Calculated properties

Calculations on Ta(CO) adsorbed on Si-terminated TaSi2(10-12) with rev-vdW-DF2 (remark: the surface itself rearranges) yield a minimum bond length from adsorbed-species tantalum to surface silicon of 2.52 Å, a minimum Ta(ads)-Ta(surf) bond distance of 2.76 Å, a minimum bond length from adsorbed-species carbon to surface silicon of 1.83 Å, a minimum bond length from adsorbed-species carbon to surface tantalum of 2.24 Å, a Ta–C bond length in the adsorbate of 2.14 Å and a Ta–O bond length in the adsorbate of 1.95 Å.